First-principles data

Q: What does r2SCAN ΔSCF give for a pair made of a substitutional C dopant and a substitutional Bi dopant in germanium-I (at the measured lattice, charge +1, atom: Bi with 1 C at 2.39 Å and 3 Ge at 2.73 Å, part of the defect) (remark: such values missed their lab check, which had only other elements; one k-point can split like atoms by about 0.3 eV; the frozen core may make Bi's shifts too large)?
A: The initial-state part of the Bi 4f shift (relative to Bi on Ge's site at charge +1) is 0.22 eV.